Calculated properties

* zircon-type hafnium orthosilicate, interstitial hydrogen atom next to the hafnium vacancy, charge 0, spin 1/2, about C1 symmetry, nucleus: Hf with 8 O at 1.99 to 2.40 Å, 2.4 Å from the atom with the most spin: HSE06 hybrid DFT (remark: this charge is never the stable one; the isotropic part lacks core polarization) isotropic hyperfine coupling constant of ¹⁷⁷Hf -10.4 MHz, ¹⁷⁷Hf dipolar HFC A<sub>dip</sub> (A∥ = A<sub>iso</sub> + 2A_dip) -0.44 MHz
* hafnia (HfO<sub>2</sub>) (No. 29), silicon at the hafnium position, charge +1, spin 1/2, about C1 symmetry, nucleus: Hf with 7 O at 2.04 to 2.32 Å, 3.54 Å from the atom with the most spin: r2SCAN on HSE06 geometries (remark: the electron may be partly the host's own; the isotropic part lacks core polarization) isotropic hyperfine coupling constant of ¹⁷⁷Hf -6.16 MHz, ¹⁷⁷Hf dipolar HFC A<sub>dip</sub> (A∥ = A<sub>iso</sub> + 2A_dip) 0.14 MHz
* diamond cubic silicon (No. 227), interstitial hafnium atom, charge +2, spin 1, about C3v symmetry, nucleus: Hf with 10 Si at 2.52 to 2.85 Å, part of the defect and with the most spin: DD-PBE0 on HSE06 geometries (remark: hardly checked against measurements for such a metal; the ground state is unsure; the orbital term is left out, and may be large; the isotropic part lacks core polarization) isotropic hyperfine coupling constant of ¹⁷⁷Hf 1.04 MHz, ¹⁷⁷Hf dipolar HFC A<sub>dip</sub> (A∥ = A<sub>iso</sub> + 2A_dip) -1.98 MHz
* HZO (HfZrO<sub>4</sub>) (No. 7), copper at the hafnium position, polar orthorhombic phase, Hf and Zr in alternate (001) planes, charge -1, spin 1, about C1 symmetry, nucleus: Hf with 7 O at 2.03 to 2.32 Å, 3.71 Å from the atom with the most spin: r2SCAN on HSE06 geometries (remark: hardly checked against measurements for such a metal; the isotropic part lacks core polarization) isotropic hyperfine coupling constant of ¹⁷⁷Hf 1.99 MHz, ¹⁷⁷Hf dipolar HFC A<sub>dip</sub> (A∥ = A<sub>iso</sub> + 2A_dip) 0.64 MHz
* α-aluminum oxide (No. 167), hafnium at the aluminum position, charge 0, spin 1/2, about C3 symmetry, nucleus: Hf with 6 O at 2.02 to 2.17 Å, part of the defect and with the most spin: r2SCAN on HSE06 geometries (remark: hardly checked against measurements for such a metal; the orbital term is left out, and may be large; the isotropic part lacks core polarization) isotropic hyperfine coupling constant of ¹⁷⁷Hf 117 MHz, ¹⁷⁷Hf dipolar HFC A<sub>dip</sub> (A∥ = A<sub>iso</sub> + 2A_dip) 16.0 MHz